Calculated properties

Ca2HfIr3 (space group P63/mmc) / DFT (PBEsol) / elastic stiffness coefficient c33: 255.3 GPa / elastic stiffness coefficient c44: 30.84 GPa / Poisson's ratio from the Hill-averaged bulk and shear moduli: 0.340 / longitudinal wave velocity of the polycrystalline aggregate: 4.187 km/s / speed of sound (shear waves, polycrystal): 2.062 km/s / Debye temperature from elastic constants: 259.3 K
MgCuP (space group P63/mmc) / HSE06 hybrid DFT / elastic stiffness coefficient c33: 110.7 GPa / elastic stiffness coefficient c44: 16.06 GPa / Poisson's ratio from the Hill-averaged bulk and shear moduli: 0.351
tetragonal Hf5Ru4Co (space group P4/mmm) / DFT (PBEsol) / elastic stiffness coefficient c33: 372.0 GPa / elastic stiffness coefficient c44: 75.72 GPa / Poisson's ratio from the Hill-averaged bulk and shear moduli: 0.303 / longitudinal wave velocity of the polycrystalline aggregate: 4.889 km/s / speed of sound (shear waves, polycrystal): 2.600 km/s / Debye temperature from elastic constants: 341.6 K
trigonal La3Bi2Se (space group P-3m1) / r2SCAN meta-GGA / elastic stiffness coefficient c33: 82.59 GPa / elastic stiffness coefficient c44: 47.09 GPa / Poisson's ratio from the Hill-averaged bulk and shear moduli: 0.261 / longitudinal wave velocity of the polycrystalline aggregate: 3.656 km/s / speed of sound (shear waves, polycrystal): 2.079 km/s / Debye temperature from elastic constants: 212.4 K
trigonal CsScGeBr6 (space group P312) / DFT (PBEsol) / elastic stiffness coefficient c33: 14.19 GPa / elastic stiffness coefficient c44: 5.21 GPa / Poisson's ratio from the Hill-averaged bulk and shear moduli: 0.349 / longitudinal wave velocity of the polycrystalline aggregate: 2.361 km/s / speed of sound (shear waves, polycrystal): 1.139 km/s / Debye temperature from elastic constants: 113.4 K
chalcopyrite CuAlSe2 / DFT (PBEsol) / elastic stiffness coefficient c33: 98.49 GPa / elastic stiffness coefficient c44: 40.45 GPa / Poisson's ratio from the Hill-averaged bulk and shear moduli: 0.323 / longitudinal wave velocity of the polycrystalline aggregate: 4.828 km/s / speed of sound (shear waves, polycrystal): 2.469 km/s / Debye temperature from elastic constants: 296.9 K
tetragonal PtNi3Ge2 (space group P4mm) / HISS / elastic stiffness coefficient c33: 365.5 GPa / elastic stiffness coefficient c44: 51.31 GPa / Poisson's ratio from the Hill-averaged bulk and shear moduli: 0.369
hexagonal Mg4IrRhGe2 (space group P-6m2) / DFT (PBEsol) / elastic stiffness coefficient c33: 138.8 GPa / elastic stiffness coefficient c44: 59.31 GPa / Poisson's ratio from the Hill-averaged bulk and shear moduli: 0.258 / longitudinal wave velocity of the polycrystalline aggregate: 5.306 km/s / speed of sound (shear waves, polycrystal): 3.032 km/s / Debye temperature from elastic constants: 389.1 K